r2SCAN predicts that a thin (100)-oriented layer of PdNiGeSi (with a thickness of about 8 Å, orientation given in the ordered crystal's own axes) has a computed band gap of 0.00 eV. PBE0@PBE gives SrCaZr2O6 (space group I-42m) a computed band gap of 6.36 eV. PBE predicts that the (010) facet of IrNiSi2 (space group Pmc21) (12.0 Å thick film) has a computed band gap of 0.00 eV. GW (G0W0 from PBE) predicts that half-Heusler titanium cobalt antimonide has a computed band gap of 1.38 eV.